- ErMo6S8 (R-3): DFT (r2SCAN) nearest neighbours (Mo–S) 2.41 Å, nearest neighbours (Er–S) 2.67 Å